Zr4As3 [I-43d] by r2SCAN => interband ε2 (3 eV) 9.7, interband ε2 (5 eV) 11
La2Rh3Ir [R-3m] by r2SCAN => interband ε2 (3 eV) 18, interband ε2 (5 eV) 9.7